9R-BaRuO3 in R-3m, (10-11) surface
functional: r2SCAN
E_surf: 0.84 J m⁻²

tetragonal Sr2NiWO6(101) surface
functional: r2SCAN
E_surf: 1.19 J m⁻²

rhombohedral Li2SrAl2Sn2(10-14) surface in No. 166
functional: r2SCAN
E_surf: 0.61 J m⁻²

trigonal BaGeTeO6(2-1-12) surface in No. 149
functional: r2SCAN
E_surf: 0.86 J m⁻²

orthorhombic Sc3SiN(131) surface in No. 63
functional: r2SCAN
E_surf: 1.51 J m⁻²

monoclinic BeGeAsP(010) surface in No. 9
functional: r2SCAN+rVV10
E_surf: 1.15 J m⁻²

orthorhombic Mg3UN4(021) surface in No. 65
functional: r2SCAN
E_surf: 0.81 J m⁻²

triclinic InMoO3(101) surface in No. 2
functional: r2SCAN
E_surf: 0.49 J m⁻²

hexagonal LaPdSb(10-13) surface in No. 194
functional: r2SCAN+rVV10
E_surf: 1.16 J m⁻²

orthorhombic Hf2NbSn(110) surface in No. 63
functional: r2SCAN
E_surf: 1.53 J m⁻²

double perovskite La2MgSnO6(010) surface
functional: r2SCAN
E_surf: 1.31 J m⁻²

tetragonal Ti3Si(111) surface in No. 86
functional: PBEsol
E_surf: 2.26 J m⁻²